Computed values

Task: estimate the ωB97M-V/SMD//B3LYP-D4 with 12 explicit outer waters and a learned potential's vibrations result for the aqueous conversion of [Hf(C5HF6O2)(OH)3(H2O)] (octahedral, singlet, ligand bound by 2 carbonyl O) to [Hf(C5HF6O2)(OH)3(H2O)2] (capped octahedral, singlet, ligand bound by 2 carbonyl O) (balanced by liquid water; ligand, in any protonation state: hexafluoroacetylacetonate) (remark: not checked against measurements; unsure by about 10 kJ/mol).
Answer: standard Gibbs energy change at 25 °C 9.0 kJ/mol

Task: estimate the HSE06 result for Na incorporated on the Al sublattice in w-AlN (charge q = +2, electron spin 1, symmetry ≈ C_3v) (remark: the ground state is unsure; may be spin-contaminated).
Answer: total net spin on aluminum atoms 0.01 electrons, total net spin on nitrogen atoms 1.91 electrons and total net spin on sodium atoms 0.08 electrons

Task: estimate the ωB97X-D3(BJ) result for the transition state of the gas-phase insertion SiHCl3 + SiHCl → SiHCl2SiHCl2 (singlet path).
Answer: Si···Cl separation in the bond undergoing cleavage 2.16 Å, Mayer bond order of the breaking Si–Cl bond 0.85, Si–Si bond-forming distance 2.59 Å, Mayer bond-order index for the developing Si-Si bond 0.56, d(Si–Cl) of the forming bond 2.41 Å and Mayer bond index for the forming Si-Cl bond 0.54

Task: estimate the HSE06 ΔSCF on r²SCAN+rVV10 geometries result for a surface Ti atom (bonded to 6 O; 1.5 Å below the adsorbate-free surface's top heavy atom) beside intact adsorbed HfI4 on hydroxylated anatase TiO2(001), with 4.7 terminal OH per nm² (coverage 0.78 per nm²) (remark: its lab check passed, but had no case like this; the real surface's full reconstruction is left out; its calibration, in a metal, may not carry over; less sure, as electrons probably drifted into a level that the hole pulls down; less sure for a transition metal in a compound).
Answer: Ti 2p3/2 core ionization energy (relative to the vacuum level of the surface with no adsorbate, calibrated using one experimental peak) 464.06 eV

Task: estimate the RPBE//r²SCAN+rVV10 result for the etch step (*Ge)2GeCl2 + HCl(g) → (*Ge)GeCl3 + *GeH (HCl breaking the Ge-Ge back bond; once the site has reacted with 1 HCl) on H-terminated Ge(111) (one H per surface Ge atom) (cell area 1.25 nm²) (remark: r2SCAN+rVV10 missed its lab check on barriers).
Answer: ΔE‡ relative to the adsorbed reactants 1.91 eV, TS energy relative to isolated reactants 1.90 eV and Ea,rev 1.57 eV

Task: estimate the rev-vdW-DF2//r²SCAN+rVV10 result for the reaction (O)2Al(OiPr)* + H2O → (O)2Al(OH)* + iPrOH (co-reactant's ligand exchange; following O-H* + AlMe2(OiPr) → O-AlMe(OiPr)* + CH4 and then O-H* + O-AlMe(OiPr)* → (O)2Al(OiPr)* + CH4; the grafted Al is bonded to two O and one OH of the surface) on hydroxylated α-Al2O3(0001), with 15.3 bridging OH per nm² (1.37 nm² cell) (remark: r2SCAN+rVV10 missed its lab check on barriers).
Answer: forward reaction barrier from the adsorbed state 0.77 eV, ETS relative to separated reactants 0.06 eV, ΔE‡_rev (adsorbed products) 0.06 eV and overall activation energy, largest rise from any state to a later one, with desorption included 0.83 eV

Task: estimate the rev-vdW-DF2 on r²SCAN+rVV10 geometries result for the reaction Si-Si + CH3OH → Si-OCH3 + H-Si of one molecule with one Si-Si bond in hydrogenated amorphous silicon, with 10% H (modelled as H12Si108) (at one 2.45 Å bond picked for a low transition state, with the attacked Si bonded to 1 H and 3 Si, and the leaving Si to 4 Si at angles of 109°, 119° and 122° to the bond) (remark: barely checked against measurements; a learned potential made the glass; some cells of the glass have a lower form; probably about 0.2 eV too low, to judge by coupled cluster on molecules).
Answer: relative TS energy ΔETS (w.r.t. the gas-phase reactant and guest-free glass) 0.71 eV

Task: estimate the PBEsol + non-self-consistent spin-orbit coupling on rescaled r²SCAN geometries result for a free-standing 1.26 nm thick (101) film of Ru2Al3 [I4/mmm] (21 atomic layers, both faces Al-terminated and cut 0.58 Å above the next Al layer).
Answer: electronic density of states at the Fermi energy, N(EF) 0.342 states/(eV atom)